DFT results

According to r2SCAN+rVV10, monoclinic Zr₂O₃(OH)₂ (P2₁/c) has a self-trapping energy of the hole polaron of 1.14 eV, a self-trapped hole (STH) level above E_v of 2.76 eV and a depth of the self-trapped hole level on O of 2.76 eV.

According to HSEsol, hexagonal Na₂Li₂Mg₂Sn₆B₉N₉Se₁₆ (P6̄m2) has a net magnetic moment μ of 0.00 μ_B/atom.

According to r2SCAN, the orthorhombic YSn₃ (001) surface (Amm2) has a molecular NH₃ adsorption energy (DFT, r2SCAN) of -0.88 eV.

At the r2SCAN+rVV10 level, rhombohedral KYNb₆Cl₁₈ (R3) shows an atomic volume of 24.0 Å³ per atom.

Experiment gives Li2ZnSnS4 (phase not stated) a density of 3.173 g/cm³ (calculated from X-ray cell). According to r2SCAN+rVV10, orthorhombic Li₂ZnSnS₄ (Pmn2₁) has a D_calc of 3.23 g/cm3, a decomposition energy (negative if stable) of -1 meV per atom and a cohesive energy of the solid of 3.63 eV atom⁻¹.

According to r2SCAN, hexagonal BaZr₈Te₉ (P6̄m2) (remark: the magnetic order is undecided) has a net magnetic moment μ of 0.01 μ_B/atom.

According to r2SCAN+U, rhombohedral GdCu₃₁O₄₈ (R3) has a D_calc of 6.28 g/cm3 and a decomposition energy (negative if stable) of 188 meV per atom.

According to an optimally tuned hybrid (PBE-based, with a spin-orbit correction), monoclinic Cd₃In₃As₂PSe₃ (Cm) has a calculated difference between the minimum direct gap and the fundamental gap with the optimally tuned hybrid functional of 0.00 eV.

According to r2SCAN, orthorhombic CaMgS₂ (Pmmn) has an electronic part of the relative permittivity (ε_el) of 4.79, a frequency of the softest optical mode at the Brillouin-zone center of 97 cm^-1 and a max. Gamma-point phonon frequency (incl. LO/TO splitting) of 388 cm^-1.

According to r2SCANh, tetragonal PdCd₁₅Ge₈Si₈P₃₂ (P4̄) has an atomic volume of 21.5 Å³ per atom.

At the r2SCAN level, the monoclinic W₂Re (113̄) surface (C2/m) shows a γ_surf of 3.31 J/m^2.

According to r2SCAN+D4, triclinic WTe₅S₄O₃₀ (P1̄) has a D_calc of 4.77 g/cm3.

According to r2SCAN, orthorhombic Zr₄Si₅Se (Cmcm) has an atomic volume of 17.7 Å³ per atom.

At the r2SCAN level, monoclinic Sr₂Ag(BO₃)₂ (C2/m) shows a net magnetic moment μ of 0.00 μ_B/atom.

According to HSE06, monoclinic In₂Mo₃O₁₂ (C2/c) has a calculated band gap of 4.37 eV.

At the LDA level, the (01-18) surface of Ti4C3N (R-3m) shows a γ_surf of 1.90 J/m^2.